compound  space group  case  functional  CBM depth below vacuum [eV]
AgCd2AlO4  I-42m  (100) slab, 5.1 Å film  DFT-r2SCAN  5.21
Rb2Na3Br5  C2/m  (010) slab, 6.7 Å film  DFT (LDA)  1.95
In4AlN3P2  R3m  (11-20) surface, 3.7 Å film  BEEF-vdW  3.97
AuAsO3  C2/m  (100) surface, 7.3 Å film  DFT-HSE06  5.27